Simulation summary

According to r2SCAN+rVV10, monoclinic ZnPdBr$_6$ (C2/m) has a hole effective mass along b of 1.0 mₑ, a hole effective mass at 7° from [10$\bar{1}$] of 1.3 mₑ and a hole effective mass at 20° from [101] of 4.5 mₑ.

At the r2SCAN+U level, monoclinic Sr$_2$GdMoO$_6$ (P2$_1$/c) shows a m* of holes at 6° from the a-axis of 4.5 mₑ, a hole effective mass along b of 4.7 mₑ and a hole effective mass at 6 degrees from the direction perpendicular to the ab plane of 36 mₑ.